{"compound": "amorphous gallium zinc oxide with an atomic Ga:Zn ratio of 2:1", "system": "Ga atom (with a share of the trapped electrons; neighbours O at 1.89, 1.91 and 1.95 Å; nearest metal Ga at 2.47 Å; 4.14 Å from the defect) at interstitial H (charge -1; as a hydroxyl; nearest metals Ga at 2.5 Å, Ga at 2.7 Å, Ga at 3.1 Å, Ga at 3.3 Å and Ga at 3.3 Å)", "method": "r²SCAN ΔSCF", "remark": "not checked against measurements; a learned potential made the glass; metals trap two of the electrons; includes a lasting rearrangement of the glass; without the cell's charged background, about 0.2 eV higher per unit of positive charge", "Ga 2p core-level binding energy shift relative to the Ga average in the defect-free film [eV]": -0.03}
{"compound": "amorphous In-Ga-Zn oxide (In:Ga:Zn = 1:1:2)", "system": "Zn atom (with a share of the trapped electrons; neighbours O at 1.90, 2.02 and 2.09 Å; nearest metal Ga at 2.46 Å; 1.81 Å from the defect) at an O vacancy with one H 2.1 Å away (charge -1; as H on metal; the missing O was bonded to 1 Ga and 3 Zn; the metals nearest to the vacant site are Ga at 1.5 Å, Zn at 1.7 Å, Zn at 1.8 Å, Zn at 2.0 Å and Zn at 3.3 Å)", "method": "HSE06 ΔSCF on r²SCAN geometries", "remark": "not checked against measurements; a learned potential made the glass; it may ionize in a larger cell; metals trap two of the electrons, and in HSE06 such forms are almost never as stable as charge +1; without the cell's charged background, about 0.2 eV higher per unit of positive charge", "Zn 2p core-level binding energy shift relative to the Zn average in the defect-free film [eV]": -0.04}
{"compound": "bare CoSi2(111), ending in a Si-Co-Si trilayer", "system": "ordered monolayer of the amine C10H6F17N (R-NH2 → RNH2*, R = 1H,1H,2H,2H-perfluorodecyl), 3.28 molecules per nm², 2 per cell", "method": "optB88-vdW on rev-vdW-DF2 geometries", "remark": "this kind of calculation missed its lab check; such changes were mostly too negative; noisy by about 0.05 eV", "ΔΦ [eV]": -1.85}
{"compound": "reaction Rh(acac)(cod)* → Rh(cod)* + acac* on Rh(211) precovered with 4.5 Si per nm²", "system": "1.78 nm² cell, acac: acetylacetonate, cod: 1,5-cyclooctadiene", "method": "harmonic transition-state theory on r²SCAN+rVV10//rev-vdW-DF2", "remark": "the same calculation in rev-vdW-DF2 missed its lab check on clean surfaces' barriers; only an estimate, as no saddle converged; the slab's lower magnetic state isn't used; may be too fast, as any rise to the separated fragments isn't counted", "decadic logarithm of the forward rate coefficient in s⁻¹ at 200 °C": 9.5, "decadic logarithm of the forward rate coefficient in s⁻¹ at 300 °C": 10.0, "decadic logarithm of the forward rate coefficient in s⁻¹ at 400 °C": 10.4, "log10 of the reactive sticking coefficient at 300 °C": 0.0}